Calculated properties

ωB97X-D3(BJ) predicts that gaseous AuMe3(PMe3)⁺ (doublet, cation of: trimethyl(trimethylphosphine)gold) has a ∠(C–Au–P)_max of 178 deg.